First-principles data

LiOH(001) deposited on SrCO3(101)
functional: r2SCAN+rVV10 with HSE06 band edges
ΔE_v (LiOH relative to SrCO3): -0.0555 eV
ΔE_c (LiOH relative to SrCO3): -0.271 eV

Cd on InGaP2(110)
functional: r2SCAN with HSE06 band edges
remark: this method failed a lab check: a barrier's change between two contacts on one III–V crystal; this method failed a lab check: a barrier's change between two nitrides or other such compounds on Si or Ge
n-SBH: 1.01 eV
p-SBH: 0.720 eV

InP(100)/Li3TaO4(001)
functional: r2SCAN+rVV10
work of interfacial separation: 0.909 J m-2
shortest interatomic distance across the interface: 2.14 Å
interfacial dipole: 0.433 eV

ScAlN2(010) [wurtzite (10-10)]/SnO2(110), lattice match 4
functional: r2SCAN+rVV10
work of interfacial separation: 1.64 J m-2
shortest interatomic distance across the interface: 2.19 Å
interfacial dipole: -2.21 eV